{"formula": "HgAg₂GeSe₂S₂", "sg": "C2", "xc": "perturbation theory (r²SCAN)", "high-frequency dielectric constant ε∞ used in the AMSET calculation": 9.2}
{"formula": "Ba3Al3N5", "sg": "P-1", "xc": "DFT (r2SCAN)", "calculated minimum vertical gap between the valence and conduction bands [eV]": 2.22}
{"formula": "V₂TiO₇", "sg": "Pa3̄", "xc": "hybrid DFT (HSE06)", "maximum phonon frequency ω_max at Γ (HSE06, no NAC) [cm-1]": 1083, "IR intensity of the strongest mode (HSE06) [km/mol per formula unit]": 10589, "volume-normalized sum of all IR mode intensities calculated with HSE06 [km/mol per Å³]": 179.59, "strongest IR line intensity normalized to the sum of all IR intensities, calculated with HSE06 [%]": 38, "frequency ω of the mode with the highest IR intensity at the HSE06 level [cm-1]": 779}
{"formula": "Al₅CuTe₈", "sg": "P4̄2m", "xc": "full matrix elements in PBEsol, on HSE06's bands", "mobility of holes computed using the full matrix elements [cm²/Vs]": 53}